| Crystal | Symmetry | Functional | Formation energy from the elements [eV per atom] |
|---|---|---|---|
| calcium indate | Pnma | DFT (r2SCAN) | -2.3 |
| BaCoH₈Mg₂ | P3̄m1 | DFT (r2SCAN) | -0.4 |
| CuLa₃Pt | C2/m | DFT (r2SCAN) | -0.6 |
| Cu₆Pd₁₂Pt | R3̄ | DFT (r2SCAN) | -0.1 |